Crystal	Space group	Case	experiment	Method	Remark	Result
V3Mo2	R-3m	-	-	PET-OMat-S (machine-learned potential)	-	elastic constant C44 68.85 GPa; νH 0.396; polycrystalline longitudinal sound velocity 5.789 km/s; transverse sound velocity vt of the polycrystalline aggregate 2.402 km/s; θD from the mean sound velocity 333.2 K
Mg2Sn3	R-3m	-	-	HSE	-	calculated VBM–CBM gap 0.0 eV
ordered NbW0.5Mo0.5	Fm-3m	-	-	HSE	-	calculated VBM–CBM gap 0.0 eV
MoWTe4	P-3m1	2 + 2 superlattice	-	HSE12s	-	calculated VBM–CBM gap 1.1 eV
NbW	Cmmm	at 7.5 GPa	-	r²SCAN	-	ρ(300 K) 4 uOhm cm
Ba3SrAu2O4Br2	Cm	on the lattice of Ba3SrAu2O4I2	-	GGA-PBEsol	without LO-TO splitting	maximum zone-center phonon frequency (no LO-TO splitting) 572 cm⁻¹
NbS	Pnma	on the lattice of VS	-	GGA-PBEsol	-	D(E) averaged from about 0.4 eV below to about 0.4 eV above EF 0.480 states/eV per atom
SnPb3S3Se	Pmmm	-	-	PET-OMat-S (machine-learned potential)	doubtful: the cell and its end members may not have kept one structure	excess enthalpy over a mechanical mixture of Pmmm Pb4S3Se and Pmmm Sn4S3Se 3.580 meV atom⁻¹
cubic BP	-	-0.8% uniaxial strain along [001]	-	optB88-vdW	-	lowest optical phonon frequency at Γ (imaginary shown as negative) 809.4 cm⁻¹
TlIn4IBr4	Imm2	-	-	GGA-PBEsol	-	highest Gamma-point phonon wavenumber of the calculated cell 102.5 cm⁻¹; excess enthalpy over a mechanical mixture of Immm TlIn4I5 and Immm TlIn4Br5 4.092 meV atom⁻¹
Fe3Ga2Al	P4/mmm	-	-	BEEF-vdW	-	magnetization M 0.4 μB per atom
ordered Cs0.75Rb0.25CaAs0.5Sb0.5	I4mm	-	-	GGA-PBEsol	-	formation energy from the elements -0.8 eV/atom
Cu2Ag3	Immm	-	-	SevenNet-l3i5 (machine-learned potential)	-	polycrystalline shear modulus in the Voigt-Reuss-Hill approximation 27.34 GPa; VRH Young's modulus 75.71 GPa; νH 0.385; polycrystalline longitudinal sound velocity 3.903 km/s; transverse sound velocity vt of the polycrystalline aggregate 1.689 km/s; θD from the mean sound velocity 227.3 K
Y2Sc2AlN5	R3m	+2% uniaxial strain along [1-100]	-	HSE	-	calculated VBM–CBM gap 1.1 eV
Ru2AgNi	P4mm	-	-	GGA-PBEsol	-	mean atomic volume 13 Å³/atom
Pt9Al2Sn	P-3m1	-	-	HSE	-	elastic constant C33 368.4 GPa; elastic constant C44 82.30 GPa; νH 0.338; polycrystalline longitudinal sound velocity 4.510 km/s; transverse sound velocity vt of the polycrystalline aggregate 2.231 km/s; θD from the mean sound velocity 301.5 K
ordered Hf0.5Zr0.5Zn	Fm-3m	-	-	GGA-PBEsol	doubtful	ρ(300 K) 27 uOhm cm
BaMgAg2Ga	Imm2	-	-	HISS	doubtful: it relaxed to a cell whose proportions differ from the given one's by over 8%	mean atomic volume 26 Å³/atom
Sr3SnS4	Pmm2	at 6 GPa	-	GGA-PBEsol	-	mean atomic volume 24 Å³/atom
ordered Ge0.25Si0.75	R3m	-	-	HSE	-	calculated VBM–CBM gap 1.0 eV
Ba2CuSi	R3m	-	-	GGA-PBEsol	-	elastic constant C13 5.77 GPa; elastic constant C33 30.28 GPa; elastic constant C44 1.28 GPa; free-carrier plasma energy averaged over all directions 2.719 eV; Drude ħω_p (ab-plane component) 2.867 eV; Drude plasma energy ħω_p along the c axis 2.395 eV
HfAlC2	P4/mmm	-	-	GGA-PBEsol	-	elastic constant C13 111.6 GPa; elastic constant C33 365.9 GPa; elastic constant C44 86.66 GPa; νH 0.269; polycrystalline longitudinal sound velocity 6.518 km/s; transverse sound velocity vt of the polycrystalline aggregate 3.667 km/s
Mg2SiO4	I-42d	at 3 GPa	Mg2SiO4 (forsterite, olivine, Pnma) at ambient pressure: band gap 8.8 eV (approximate)	HSE	-	calculated Eg (direct) 6.930 eV
ordered SrSe0.5S0.5	P4/mmm	-	-	HSEsol	doubtful: it includes the strain energy of another functional's geometry	excess enthalpy over a mechanical mixture of Fm-3m SrS and Fm-3m SrSe 14.38 meV atom⁻¹